the Si-H cleavage reaction between F⁻(aq) and the SiH(GeH3)F-H cluster model of SiGe (3 extra explicit H2O, [etchant] = 1 M, associative pathway) was studied in ωB97M-V/C-PCM//B3LYP-D4 (remark: this method missed its lab check), where its Gibbs energy change ΔG for forming the prereaction complex from the separated reactants at 25 °C equals 48.2 kJ/mol, its relative Gibbs energy of the intermediate adduct (25 °C, separated reactants taken as zero) equals -4.9 kJ/mol, its Gibbs energy of the second transition state relative to the separated reactants (Si-O forms, Si-H breaks and 2 H transfers, 25 °C) equals 92.6 kJ/mol and its Gibbs free energy change from the separated reactants to the product complex at 25 °C equals -94.6 kJ/mol.